Computed values

We ran rev-vdW-DF2 on SiH2I2 adsorbed on Si-terminated C54-TiSi2(111) precovered with 10.3 Cl per nm² (1.36 nm² cell) (remark: the surface itself rearranges; the layer rearranges into a lower form than its reference; the layer has a lower arrangement that the search missed; may include a further rebuilding of the surface) and found that its d$_{max}$(I-Si) within the adsorbate is 2.46 Å and its d$_{max}$(Si-H) within the adsorbate is 1.49 Å.